When SrLa2ZrO6 (R3) is calculated with DFT-r2SCAN, the distance between the nearest zirconium and oxygen atoms is 2.09 Å, the distance between the nearest lanthanum and oxygen atoms is 2.34 Å and the distance between the nearest strontium and oxygen atoms is 2.42 Å.
We ran DFT-HSE06 on MnBC5O5Cl2 (No. 43) and found that its calculated min. direct gap is 4.96 eV and its calculated E_g (with SOC) is 4.95 eV.